Calculated properties

formula; symmetry; system; theory; E_vac − E_CBM [eV]
yttrium molybdenum oxide Y₂Mo₄O₁₅; P2₁/c, No. 14; (011) face, outermost layer O, subsurface 2 O, from the bulk band edges; hybrid DFT (HSE06); 4.1